Simulation summary

cubic Ni2AuSn (#225) by r2SCAN => average DOS within approximately ±0.2 eV of the Fermi level 0.522 states/eV per atom, average Fermi velocity 6.813 10⁵ m/s